Calculated properties

Al6 Ta1 Ti1 (P4/mmm); GGA-PBEsol; DOS within ~0.2 eV of EF 0.281 states/eV per atom
Lu2NS (R3m), on the lattice of Sc2NS; r²SCAN; DOS within ~0.2 eV of EF 0.349 states/eV per atom; ⟨vF⟩ 4.636 10⁵ m/s; orientationally averaged unscreened plasma frequency 3.933 eV; intraband plasma energy for polarisation parallel to the basal plane 4.581 eV; c-axis Drude plasma frequency 2.106 eV; orientation-averaged ρλ product 16.33 10⁻¹⁶ Ω m²
Mo1 Nb1 Se1 Te3 (P3m1), +3% biaxial strain in (0001), no Poisson relaxation; rMGGAC; DOS within ~0.2 eV of EF 0.265 states/eV per atom; DOS spin polarization near EF -64.17 %; maximum local spin moment 0.632 μB
Nb1 Pt2 Rh2 Ti1 Zn2 (C222); r²SCAN; DOS within ~0.2 eV of EF 0.347 states/eV per atom
ordered Hf2Se0.5S0.5 (P-6m2); r²SCAN; DOS within ~0.2 eV of EF 0.409 states/eV per atom; orientationally averaged unscreened plasma frequency 2.478 eV; intraband plasma energy for polarisation parallel to the basal plane 2.720 eV; c-axis Drude plasma frequency 1.904 eV; orientation-averaged ρλ product 29.10 10⁻¹⁶ Ω m²; in-plane ρ0 × λ (⊥ c) 24.84 10⁻¹⁶ Ω m²
Cu2 Sr1 (Fd-3m); revTPSS; DOS within ~0.2 eV of EF 0.668 states/eV per atom
InB3As2SbP (Pm); TASK; DOS within ~0.2 eV of EF 0.189 states/eV per atom
Sc3Pd2Ga3Si (P-62m); r²SCAN (remark: doubtful); DOS within ~0.2 eV of EF 0.326 states/eV per atom
BaPt2Li4 (I4/mmm), on the lattice of BaPt2Au4; SCAN; DOS within ~0.2 eV of EF 0.588 states/eV per atom
SnGe3 (P-4m2); LDA; DOS within ~0.2 eV of EF 0.058 states/eV per atom
ordered Ba0.5Sr0.5 (P-6m2); HSEsol; DOS within ~0.2 eV of EF 1.235 states/eV per atom; ⟨vF⟩ 2.742 10⁵ m/s
alpha-Ta2C (P-3m1); LAK; DOS within ~0.2 eV of EF 0.220 states/eV per atom; ⟨vF⟩ 5.411 10⁵ m/s
Fe1 Ni5 (Cmmm), constrained to the PdNi5 lattice; r²SCAN; DOS within ~0.2 eV of EF 0.707 states/eV per atom; DOS spin polarization near EF -56.27 %; maximum local spin moment 3.234 μB
CdTi (P-6m2), on the lattice of MgTi; HSE; DOS within ~0.2 eV of EF 0.469 states/eV per atom
Rh1 Sn2 (I4/mcm); WC; DOS within ~0.2 eV of EF 0.411 states/eV per atom
Ag1 Hf4 Rh1 (P4/mmm); HSE; DOS within ~0.2 eV of EF 0.416 states/eV per atom
Ti2As (P4/nmm), on the lattice of Sc2As; r²SCAN; DOS within ~0.2 eV of EF 1.157 states/eV per atom
Ga3 In1 Sb5 V1 (R3m); WC; DOS within ~0.2 eV of EF 0.291 states/eV per atom; DOS spin polarization near EF 78.70 %; maximum local spin moment 2.395 μB
Mg1 Ni2 Ta1 (P4/mmm); LDA; DOS within ~0.2 eV of EF 0.580 states/eV per atom; ⟨vF⟩ 3.834 10⁵ m/s
Cu2 Ga1 Ni2 Zr1 (Imm2), (001) in-plane biaxial strain of +1%; GGA-PBEsol; DOS within ~0.2 eV of EF 0.706 states/eV per atom; energy difference ΔE with respect to the unstrained lattice 1.522 meV per atom; mean in-plane normal stress in the tension-positive convention 1.877 GPa
Ni3In2Bi (P6/mmm); r²SCAN; DOS within ~0.2 eV of EF 0.657 states/eV per atom
AlB2-type ScB2, uniaxial strain ε = -1.5% along [0001]; OFR2; DOS within ~0.2 eV of EF 0.289 states/eV per atom; ⟨vF⟩ 6.122 10⁵ m/s; energy difference ΔE with respect to the unstrained lattice 2.821 meV per atom; uniaxial stress (+ tensile, − compressive) -5.731 GPa
ordered W0.5Mo0.5PtAl2 (Pmmm); GGA-PBEsol; DOS within ~0.2 eV of EF 0.704 states/eV per atom; Hill shear modulus 66.89 GPa; Young's modulus E in the Hill approximation 179.8 GPa; Poisson's ratio (Voigt–Reuss–Hill average) 0.344; longitudinal sound speed in the polycrystalline material 5.067 km/s; shear sound speed (polycrystalline) 2.472 km/s
Al1 Ba1 Pd1 Si2 (I-4m2); GGA-PBEsol; DOS within ~0.2 eV of EF 0.269 states/eV per atom; Hill shear modulus 50.82 GPa; Young's modulus E in the Hill approximation 127.8 GPa; C11 149.5 GPa; C12 52.23 GPa; C13 60.82 GPa